Eu4CdS5 in I4/m was studied in DFT-PBE, where its crystallographic density Dx equals 5.83 g/cm^3, its E_compound − E_competing phases equals 65 meV per atom, its energy of cohesion equals 4.19 eV atom⁻¹ and its electronic density of states at the Fermi level N(EF) equals 0.98 per eV per atom.
Within DFT (r2SCAN), silver cadmium fluoride (AgCdF5) in C2/c, no. 15 is found to have a crystallographic density Dx of 4.87 g/cm^3, an E_compound − E_competing phases of 80 meV per atom and an energy of cohesion of 2.87 eV atom⁻¹.
Within DFT-PBE, full-Heusler MnRh2Sn is found to have a crystallographic density Dx of 10.12 g/cm^3, an E_compound − E_competing phases of 11 meV per atom, an energy of cohesion of 5.03 eV atom⁻¹ and an electronic density of states at the Fermi level N(EF) of 0.49 per eV per atom.
ORbTe2V2 in P4/mmm, no. 123 was studied in DFT (r2SCAN), where its crystallographic density Dx equals 5.35 g/cm^3, its E_compound − E_competing phases equals -59 meV per atom, its energy of cohesion equals 4.31 eV atom⁻¹ and its electronic density of states at the Fermi level N(EF) equals 0.36 per eV per atom.
cesium lithium sulfide (Cs5LiS3) in Pm, no. 6 was studied in DFT (r2SCAN), where its crystallographic density Dx equals 3.88 g/cm^3 and its energy of cohesion equals 2.74 eV atom⁻¹.
Within r2SCAN+rVV10, Ba3H2Mn2O7 in C2, no. 5 is found to have a crystallographic density Dx of 5.84 g/cm^3 and an energy of cohesion of 5.12 eV atom⁻¹.
Within DFT (r2SCAN), lithium mercury arsenide (Li4HgAs2) in Ima2, no. 46 is found to have a crystallographic density Dx of 5.16 g/cm^3 and an energy of cohesion of 2.38 eV atom⁻¹.
AsCs2F7 in P4/nmm, no. 129 was studied in DFT (r2SCAN), where its crystallographic density Dx equals 3.71 g/cm^3, its E_compound − E_competing phases equals 106 meV per atom and its energy of cohesion equals 3.64 eV atom⁻¹.
Within DFT (r2SCAN), potassium cobalt iodide (K2CoI4) in P21/m, no. 11 is found to have a crystallographic density Dx of 3.68 g/cm^3, an E_compound − E_competing phases of -24 meV per atom and an energy of cohesion of 2.75 eV atom⁻¹.
CsVF6 in R-3 was studied in r2SCAN+rVV10, where its crystallographic density Dx equals 3.85 g/cm^3, its E_compound − E_competing phases equals -151 meV per atom and its energy of cohesion equals 4.53 eV atom⁻¹.
Ti2N2BrF in P21/m was studied in r2SCAN+rVV10, where its crystallographic density Dx equals 3.95 g/cm^3 and its energy of cohesion equals 5.71 eV atom⁻¹.
Within r2SCAN+rVV10, BBa2SbSe5 in Cm, no. 8 is found to have a crystallographic density Dx of 4.79 g/cm^3, an E_compound − E_competing phases of 59 meV per atom and an energy of cohesion of 4.20 eV atom⁻¹.
CoVO4 in C2 was studied in r2SCAN+U, where its crystallographic density Dx equals 3.01 g/cm^3 and its E_compound − E_competing phases equals 105 meV per atom.
Within DFT (r2SCAN), IMnNaO6 in R-3, no. 148 is found to have a crystallographic density Dx of 4.18 g/cm^3, an E_compound − E_competing phases of 33 meV per atom and an energy of cohesion of 3.70 eV atom⁻¹.
Mn2Fe2PdZn in P4/nmm was studied in DFT (r2SCAN), where its crystallographic density Dx equals 8.10 g/cm^3, its E_compound − E_competing phases equals 51 meV per atom, its energy of cohesion equals 3.73 eV atom⁻¹ and its electronic density of states at the Fermi level N(EF) equals 0.45 per eV per atom.
Within r2SCAN+rVV10, AsGe4SbTe4 in R-3m, no. 166 is found to have a crystallographic density Dx of 6.39 g/cm^3, an E_compound − E_competing phases of 96 meV per atom, an energy of cohesion of 3.19 eV atom⁻¹ and an electronic density of states at the Fermi level N(EF) of 0.04 per eV per atom.
potassium technetium chloride (KTcCl4) in Cm, no. 8 was studied in DFT (r2SCAN), where its crystallographic density Dx equals 2.88 g/cm^3, its E_compound − E_competing phases equals 66 meV per atom and its energy of cohesion equals 3.43 eV atom⁻¹.
rubidium chromium tungsten oxide (Rb2CrW2O8) in C2/m, no. 12 was studied in DFT (r2SCAN), where its crystallographic density Dx equals 5.52 g/cm^3, its E_compound − E_competing phases equals 92 meV per atom and its energy of cohesion equals 5.63 eV atom⁻¹.
Within DFT-PBE, B3H3Ti2V in P-3m1, no. 164 is found to have a crystallographic density Dx of 4.42 g/cm^3, an E_compound − E_competing phases of 40 meV per atom, an energy of cohesion of 5.28 eV atom⁻¹ and an electronic density of states at the Fermi level N(EF) of 0.36 per eV per atom.
Within DFT (r2SCAN), ArCsZnCl3 in Cc is found to have a crystallographic density Dx of 3.03 g/cm^3, an E_compound − E_competing phases of 19 meV per atom and an energy of cohesion of 2.48 eV atom⁻¹.
Within r2SCAN+rVV10, cesium lead fluoride (CsPb2F5) in P-3m1, no. 164 is found to have a crystallographic density Dx of 6.65 g/cm^3, an E_compound − E_competing phases of 69 meV per atom and an energy of cohesion of 4.05 eV atom⁻¹.
Heusler LiAg2In in Fm-3m was studied in DFT (r2SCAN), where its crystallographic density Dx equals 7.90 g/cm^3, its E_compound − E_competing phases equals -16 meV per atom, its energy of cohesion equals 2.64 eV atom⁻¹ and its electronic density of states at the Fermi level N(EF) equals 0.27 per eV per atom.
Within r2SCAN+U, thallium manganese fluoride (TlMn2F5) in Cmmm, no. 65 is found to have a crystallographic density Dx of 5.74 g/cm^3 and an E_compound − E_competing phases of 33 meV per atom.
platinum aluminum silicide (Pt4AlSi) in P21/m, no. 11 was studied in DFT (r2SCAN), where its crystallographic density Dx equals 15.89 g/cm^3, its E_compound − E_competing phases equals 101 meV per atom, its energy of cohesion equals 5.92 eV atom⁻¹ and its electronic density of states at the Fermi level N(EF) equals 0.18 per eV per atom.